Simulation summary

## TiMoN<sub>2</sub> (P-3m1, trigonal), +1.5% (0001) biaxial strain
PBE results
remark: doubtful
density of electronic states g(E) within roughly 0.2 eV on either side of the Fermi level: 0.333 states/eV per atom

## NbMo (R-3m, rhombohedral)
LAK results
density of electronic states g(E) within roughly 0.2 eV on either side of the Fermi level: 0.792 states/eV per atom
average electron speed at the Fermi level: 6.516 10⁵ m/s

## Ti<sub>2</sub>VCu<sub>3</sub> (P3m1, trigonal), P = 8 GPa
rev-vdW-DF2 results
density of electronic states g(E) within roughly 0.2 eV on either side of the Fermi level: 0.818 states/eV per atom

## InAuAl2P4 (Pmm2), -2.4% uniaxial strain along [010]
PBE results
density of electronic states g(E) within roughly 0.2 eV on either side of the Fermi level: 0.300 states/eV per atom

## hexagonal close-packed palladium
rev-vdW-DF2 results
density of electronic states g(E) within roughly 0.2 eV on either side of the Fermi level: 2.423 states/eV per atom
average electron speed at the Fermi level: 2.403 10⁵ m/s

## Zr2SeTe3 (P3m1)
PBE+D3(BJ) results
density of electronic states g(E) within roughly 0.2 eV on either side of the Fermi level: 0.305 states/eV per atom

## Ru<sub>2</sub>Ni (P4/nmm, tetragonal), +2% (100) biaxial strain
r2SCAN results
density of electronic states g(E) within roughly 0.2 eV on either side of the Fermi level: 1.285 states/eV per atom
E<sub>strain</sub>: 16.86 meV/atom
average in-plane stress (tensile positive): 10.51 GPa

## MoNbSe<sub>4</sub> (P-6m2, hexagonal)
PBE+rVV10L results
density of electronic states g(E) within roughly 0.2 eV on either side of the Fermi level: 0.463 states/eV per atom

## Ge3Sn (P-6m2)
LDA results
density of electronic states g(E) within roughly 0.2 eV on either side of the Fermi level: 0.458 states/eV per atom

## AgAl (P3m1, trigonal)
PBE results
density of electronic states g(E) within roughly 0.2 eV on either side of the Fermi level: 0.286 states/eV per atom

## LiLaBi<sub>2</sub> (P4/nmm, tetragonal), -1.5% [110] uniaxial strain
rSCAN results
remark: doubtful
density of electronic states g(E) within roughly 0.2 eV on either side of the Fermi level: 0.164 states/eV per atom

## gallium-I, -2.4% [010] uniaxial strain, lateral dimensions fixed
PBEsol results
density of electronic states g(E) within roughly 0.2 eV on either side of the Fermi level: 0.221 states/eV per atom
uniaxial stress σ (positive in tension): -3.123 GPa

## LiMg<sub>2</sub>Hg (Fm-3m, cubic), cell parameters taken from LiMg<sub>2</sub>Tl
rSCAN results
density of electronic states g(E) within roughly 0.2 eV on either side of the Fermi level: 0.251 states/eV per atom
average electron speed at the Fermi level: 11.54 10⁵ m/s

## ZrSnSe<sub>4</sub>, isolated sheet, cell parameters taken from ZrSnS<sub>4</sub>
WC results
density of electronic states g(E) within roughly 0.2 eV on either side of the Fermi level: 0.202 states/eV per atom

## FePtNi<sub>6</sub> (P4/mmm, tetragonal)
PBEsol results
density of electronic states g(E) within roughly 0.2 eV on either side of the Fermi level: 1.250 states/eV per atom
spin polarization near the Fermi level: -62.49 %
maximum local spin moment: 2.794 μB

## nickel monosilicide (NiSi) (P6<sub>3</sub>/mmc, hexagonal)
PBE results
density of electronic states g(E) within roughly 0.2 eV on either side of the Fermi level: 0.447 states/eV per atom
average electron speed at the Fermi level: 7.049 10⁵ m/s

## Ta<sub>3</sub>Ga<sub>2</sub> (P4/mbm, tetragonal)
r2SCAN results
density of electronic states g(E) within roughly 0.2 eV on either side of the Fermi level: 0.298 states/eV per atom

## KCuMoN2 (P-4m2), -1% uniaxial strain along [100]
vdW-DF2 results
density of electronic states g(E) within roughly 0.2 eV on either side of the Fermi level: 0.648 states/eV per atom
E<sub>strain</sub>: 0.537 meV/atom
uniaxial stress σ (positive in tension): -1.085 GPa

## Au5Pd (R32)
PBE results
density of electronic states g(E) within roughly 0.2 eV on either side of the Fermi level: 0.314 states/eV per atom

## B2 PdBe (Pm-3m)
r2SCAN+SOC results
density of electronic states g(E) within roughly 0.2 eV on either side of the Fermi level: 0.398 states/eV per atom
average electron speed at the Fermi level: 6.220 10⁵ m/s

## ilmenite (TiFeO<sub>3</sub>), +2% [0001] uniaxial strain
r2SCAN results
density of electronic states g(E) within roughly 0.2 eV on either side of the Fermi level: 0.227 states/eV per atom
spin polarization near the Fermi level: -100 %
maximum local spin moment: 3.704 μB
experiment: unstrained TiFeO3 (R-3): ordered moment 4 μB (for Fe, approximate, neutron diffraction)

## CdNi<sub>3</sub>O<sub>4</sub> (Pm-3m, cubic), +1% [111] uniaxial strain
PBEsol results
remark: doubtful
density of electronic states g(E) within roughly 0.2 eV on either side of the Fermi level: 0.845 states/eV per atom
spin polarization near the Fermi level: -13.80 %
maximum local spin moment: 0.439 μB
E<sub>strain</sub>: 0.282 meV/atom

## B1 tantalum monocarbide
r2SCAN results
density of electronic states g(E) within roughly 0.2 eV on either side of the Fermi level: 0.306 states/eV per atom
average electron speed at the Fermi level: 9.928 10⁵ m/s

## WMoN<sub>2</sub> (P3m1, trigonal), -3% (0001) biaxial strain
r2SCAN results
density of electronic states g(E) within roughly 0.2 eV on either side of the Fermi level: 0.611 states/eV per atom

## Hf<sub>3</sub>TiCN<sub>3</sub> (P4mm, tetragonal), +2% (110) biaxial strain
PBE results
density of electronic states g(E) within roughly 0.2 eV on either side of the Fermi level: 0.329 states/eV per atom
E<sub>strain</sub>: 15.55 meV/atom
average in-plane stress (tensile positive): 10.31 GPa

## TiNbRu<sub>2</sub> (Fm-3m, cubic), P = 10 GPa
PBE results
remark: doubtful
density of electronic states g(E) within roughly 0.2 eV on either side of the Fermi level: 0.833 states/eV per atom

## CsCl-type GdAg (Pm-3m)
r2SCAN+rVV10 results
density of electronic states g(E) within roughly 0.2 eV on either side of the Fermi level: 1.029 states/eV per atom
average electron speed at the Fermi level: 4.363 10⁵ m/s
spin polarization near the Fermi level: 26.33 %
maximum local spin moment: 7.258 μB

## Fe<sub>2</sub>Co<sub>3</sub>Ag<sub>3</sub> (P4mm, tetragonal), +0.75% [001] uniaxial strain
r2SCAN+rVV10 results
density of electronic states g(E) within roughly 0.2 eV on either side of the Fermi level: 0.634 states/eV per atom
maximum local spin moment: 3.130 μB

## CuAsF<sub>4</sub> (Cmmm, orthorhombic)
PBE results
remark: doubtful
density of electronic states g(E) within roughly 0.2 eV on either side of the Fermi level: 0.346 states/eV per atom

## NiIr (R-3m, rhombohedral), cell parameters taken from NiCu
PBE results
density of electronic states g(E) within roughly 0.2 eV on either side of the Fermi level: 1.282 states/eV per atom
average electron speed at the Fermi level: 3.824 10⁵ m/s
maximum local spin moment: 0.000 μB

## Sr<sub>2</sub>Ni<sub>2</sub>O<sub>5</sub> (P4/mmm, tetragonal)
PBE results
density of electronic states g(E) within roughly 0.2 eV on either side of the Fermi level: 0.941 states/eV per atom
spin polarization near the Fermi level: -88.74 %
maximum local spin moment: 1.107 μB

## Co2IrAg (Pmm2)
PBEsol results
density of electronic states g(E) within roughly 0.2 eV on either side of the Fermi level: 1.082 states/eV per atom
average electron speed at the Fermi level: 2.471 10⁵ m/s
spin polarization near the Fermi level: -38.82 %
maximum local spin moment: 1.806 μB
free-carrier plasma energy averaged over all directions: 4.648 eV
product of resistivity and electron mean free path, averaged over directions: 8.922 10⁻¹⁶ Ω m²